DFT results

BaSrSn₂N₄ [I4̄, No. 82] by rSCAN (remark: doubtful: the cell and its end members may not have kept one structure) → enthalpy of mixing ΔH_mix from the I4̄2d end members BaSnN₂ and SrSnN₂ 11.51 meV atom⁻¹